Within HSE06 on r2SCAN geometries, an O atom (bonded to 1 In and 2 Zn; 3.69 Å from the defect) at an O vacancy holding two H (charge +2; as one H on metal and a hydroxyl; the missing O was bonded to 3 Zn; nearest metals Zn at 1.8 Å, Zn at 2.2 Å, Zn at 2.5 Å, Zn at 3.2 Å and In at 3.7 Å) in amorphous phase of InGaZnO₄ (270 K/ps quench) (remark: such values missed their lab check; a learned potential made the glass) is found to have a quadrupole coupling C_Q of ¹⁷O of 4.78 MHz. The etch step (*NH)(*O)2SiF + HF(g) + HF(g) → (*NH)(*O)SiF2 + *OH + HF(g) (HF breaking the Si-O back bond, with a second HF as the proton's relay; NH in place of one of the site's O neighbours) on (101)-oriented α-cristobalite SiO₂ with 4.9 single surface silanol groups per square nanometer (1.63 nm² surface cell) was studied in RPBE//r2SCAN+rVV10 (remark: not checked against measurements), where its co-adsorption energy of both molecules before reaction (negative if bound) equals -0.72 eV, its reaction energy (from the separated reactants to the separated products) equals 0.53 eV, its reaction energy (from the separated reactants to the separated products, at the best site found) equals -0.05 eV and its reaction energy (from the separated reactants to the adsorbed products, before desorption) equals 0.28 eV. Within r2SCAN+rVV10, the etch step Cl(g) → Cl (on the site's own Si), with the surface's Si-Si and Si-Si (the named bond) parted (the first reaction of Cl• near the Si-Si back bond of (*Si)2SiCl2; once the site has reacted with 1 Cl2) on Si(111) whose top-layer Si atoms each carry one Cl (1.15 nm² surface cell) (remark: an adsorbed atom starts beneath the surface; includes the strain of a crowded layer; its electronic state is in doubt) is found to have a length of the new Si-Cl bond in the product of 2.04 Å. Within transition-state theory on optB88-vdW//r2SCAN+rVV10, the reaction Ru(EtCp)2 → C14H17Ru* + H* (by C-H scission; Ru(EtCp)2 = bis(ethylcyclopentadienyl)ruthenium) at a full inhibitor layer of trimethoxy(propyl)silane (bound by Si(nPr)(OMe)3 → SiC5H13O2* + CH2O* + ½ H2; 2.0 per nm²) on bare Mo(110) slab (at a gas pressure of 10 Pa, in a 1.54 nm² simulation cell) (remark: not checked against measurements; an unconfirmed saddle; with estimated vibrations) is found to have a Arrhenius activation energy of the reaction from the adsorbed state (250 °C) of 0.91 eV, a log10 of the rate constant of the reaction from the adsorbed state in s⁻¹ (250 °C) of 4.1, a log10 of the reverse rate constant in s⁻¹ (250 °C) of 5.3 and a log10 of the reaction probability per collision (250 °C) of -5.8. Within PBE0-D3(BJ)//ωB97X-D3(BJ), the gas-phase reaction MoO2Br2 + HOSiH2OSiH2OH → MoO2(OSiH2OSiH2OH)Br + HBr (second reactant: a molecular model of a pair of neighbouring silanols; surface modeled: silica) (remark: not checked against measurements; a proton relay through the neighboring OH wasn't searched, and can be far lower; another of the model's groups binds in the highest saddle, which may lie too low) is found to have an activation enthalpy at 298 K (from separated reactants, singlet path) of 1.6 kJ/mol. H-atom loss on electron ionization of gaseous SiH₂(CF₃) (products: SiH(CF₃)⁺ + H + 2 e⁻) was studied in ωB97M-V//ωB97X-D3(BJ) (remark: not checked against measurements), where its thermochemical threshold energy at 0 K equals 12.23 eV. Within r2SCAN meta-GGA, a Ga atom (bonded to 4 O at 1.80 to 1.91 Å) in amorphous In-Ga-Zn-O (In:Ga:Zn = 2:1:1) (defect-free, melt-quenched sample 3) (remark: such values missed their lab check; a learned potential made the glass) is found to have a quadrupole coupling C_Q of ⁷¹Ga of 21.5 MHz and a field-gradient asymmetry η of 0.63. Within DD-r2SCAN, interstitial Ir in monoclinic HfO2 (P21/c) (net spin 1 μB at charge 0 and 0 μB at charge -1, in a metastable form at charge 0) (remark: one charge is never the lowest (negative U); such values missed their lab check) is found to have a vertical emission energy if radiative (electron capture at charge 0) of 1.48 eV and a vertical photoionization energy (electron release from charge -1) of 3.74 eV. the gas-phase reaction SiF3(OiPr) → SiF2(OiPr) + F was studied in a collision-limit estimate on PBE0-D3(BJ) (remark: not checked against measurements), where its log10 of an upper bound on the high-pressure rate constant in s⁻¹ (200 °C) equals -54.7, its log10 of an upper bound on the high-pressure rate constant in s⁻¹ (300 °C) equals -42.1 and its log10 of an upper bound on the high-pressure rate constant in s⁻¹ (400 °C) equals -33.2. The reaction N-H* + Ru(C6H6)(chd) → N-Ru(chd)(C6H6·H)* (Ru(C6H6)(chd) = (benzene)(1,3-cyclohexadiene)ruthenium) on amorphous Si₃N₄ surface with 4.3 NH₂ nm⁻² and 4.3 NH nm⁻² (1.16 nm² supercell) was studied in rev-vdW-DF2//r2SCAN+rVV10 (remark: not checked against measurements; its edge-sharing tetrahedra may be unusually reactive; one patch of a glass that a learned potential made; the slab has a lower form), where its reaction energy (from the separated reactants to the adsorbed products, with the surface annealed) equals 0.66 eV. a single P_Ir defect on a site 4.6 Å under the stepped (211) surface of Ir was studied in BEEF-vdW on rescaled rev-vdW-DF2 geometries (remark: the same calculation in rev-vdW-DF2 missed its lab check on pure metals), where its substitution energy (P taken from gaseous PH3 minus 3/2 H2, Ir returned to solid Ir) equals 1.17 eV. Within ωB97M-V//ωB97X-D3(BJ), the gas-phase dissociation Zr(NHMe)(OMe)3⁺ → Zr(OMe)3⁺ + NHMe (remark: not checked against measurements) is found to have a dissociation energy at 0 K of 2.22 eV.